Calculated properties

According to LAK on r²SCAN geometries, an O atom (bonded to 2 In and 1 Ga; 3.07 Å from the defect) at an O vacancy holding one H (charge +1; as H on metal; the missing O was bonded to 2 In and 1 Ga; nearest metals In at 2.1 Å, In at 2.2 Å, Ga at 2.9 Å, Zn at 3.8 Å and Zn at 4.1 Å) in amorphous InGaZnO4 of low density (5.53 g/cm³) (remark: such values missed their lab check; a learned potential made the glass) has a ¹⁷O quadrupole coupling constant (C_Q) of 4.73 MHz.